Compound; Symmetry; System; Method; Calculated minimum direct band gap [eV]
monoclinic Si3C4; C2/m, monoclinic; applied [100]–[010] shear of +4.5%; LDA; 1.386
rhombohedral Cu2NbVO6 (copper niobium vanadium oxide); R3, rhombohedral; [0001] axis strained uniaxially by -4.5%; PBEsol; 0.778
monoclinic Ga7AlN8 (gallium aluminum nitride); Cm, monoclinic; -; HSE06@PBE; 3.411
α-KrF2; I4/mmm; -; DD-r2SCANH; 8.582